{"compound": "Ca2IrInC", "space_group": "No. 123", "method": "r2SCAN meta-GGA", "electric field gradient Vzz at Ca [×10²¹ V/m²]": -4.69, "Ca-site field-gradient asymmetry parameter": 0.67, "size of the Ca NMR quadrupolar coupling CQ [MHz]": 4.62, "Ca NQR frequency ν_NQR (highest line) [MHz]": 0.943, "electric field gradient Vzz at In [×10²¹ V/m²]": -11.3, "In-site field-gradient asymmetry parameter": 0.00}
{"compound": "Pt2TiSn", "space_group": "Cmcm", "method": "HSE06 hybrid DFT", "calculated band gap Eg [eV]": 0.00}
{"compound": "Na2PuHfS4", "space_group": "No. 10", "method": "r2SCAN meta-GGA", "shortest Hf–S distance [Å]": 2.57, "shortest Pu–S distance [Å]": 2.78, "shortest Na–S distance [Å]": 2.80}
{"compound": "TbZn2", "space_group": "No. 74", "method": "r2SCAN meta-GGA", "400–700 nm absorption cross section per volume of a sphere in water in the small-particle limit [μm²/μm³]": 24, "700–1350 nm absorption cross section per volume of a sphere in water in the small-particle limit [μm²/μm³]": 6.0}
{"compound": "LaMgAuZn2", "space_group": "No. 44", "method": "r2SCAN meta-GGA", "electric field gradient Vzz at La [×10²¹ V/m²]": 7.26, "La-site field-gradient asymmetry parameter": 0.04, "size of the La NMR quadrupolar coupling CQ [MHz]": 36.2, "La NQR frequency ν_NQR (highest line) [MHz]": 7.75, "electric field gradient Vzz at Mg [×10²¹ V/m²]": -1.19, "Mg-site field-gradient asymmetry parameter": 0.22}
{"compound": "C6H9NO4", "space_group": "No. 19", "method": "r2SCAN+rVV10", "hole mass parallel to the c-axis [m₀]": 2.6, "effective hole mass parallel to a [m₀]": 7.4, "hole eff. mass (b direction) [m₀]": 10}
{"compound": "La3AlTiS7", "space_group": "No. 173", "method": "r2SCAN meta-GGA", "local magnetic moment on La [μ_B]": 0.05, "local magnetic moment on Ti [μ_B]": 1.22}
{"compound": "Ag3F4", "space_group": "No. 166", "method": "HSE06 hybrid DFT", "calculated band gap Eg [eV]": 0.00}
{"compound": "SrRu2P2", "space_group": "No. 139", "method": "r2SCAN meta-GGA", "400–700 nm absorption cross section per volume of a sphere in water in the small-particle limit [μm²/μm³]": 17, "700–1350 nm absorption cross section per volume of a sphere in water in the small-particle limit [μm²/μm³]": 6.6}
{"compound": "Cs2Sc2NpS6", "space_group": "No. 12", "method": "r2SCAN+rVV10", "largest local spin moment inside an integration sphere [μ_B]": 2.92}
{"compound": "MnAl2AsO8", "space_group": "No. 65", "method": "r2SCAN+U", "elastic constant C11 [GPa]": 582, "elastic constant C12 [GPa]": 36.3, "elastic constant C13 [GPa]": 119, "elastic constant C22 [GPa]": 393, "elastic constant C23 [GPa]": 144, "elastic constant C33 [GPa]": 537}
{"compound": "ZrMoGe", "space_group": "No. 62", "method": "r2SCAN meta-GGA", "shortest Mo–Ge distance [Å]": 2.58, "shortest Zr–Ge distance [Å]": 2.77}
{"compound": "GeS", "space_group": "P63mc", "method": "r2SCAN+rVV10", "ratio of bulk modulus to shear modulus": 1.64, "longitudinal sound velocity [km s⁻¹]": 3.56, "shear-wave speed cs [km s⁻¹]": 2.06, "Debye sound velocity vD [km s⁻¹]": 2.29, "Debye temperature [K]": 238, "glass limit of κ_lat [W/(m·K)]": 0.52}
{"compound": "Zr3Mn3Ge2Si", "space_group": "No. 189", "method": "r2SCAN meta-GGA", "mean net atomic charge of Zr from Bader analysis [e]": 1.42, "mean net atomic charge of Mn from Bader analysis [e]": 0.13, "mean net atomic charge of Ge from Bader analysis [e]": -1.66, "mean net atomic charge of Si from Bader analysis [e]": -1.34}
{"compound": "RbKSe3", "space_group": "No. 36", "method": "HSE06 hybrid DFT", "calculated smallest direct band-gap energy Eg,dir [eV]": 1.72, "calculated SOC-corrected band gap [eV]": 1.60}
{"compound": "BaPuO4", "space_group": "No. 57", "method": "HSE06 hybrid DFT", "calculated smallest direct band-gap energy Eg,dir [eV]": 2.49}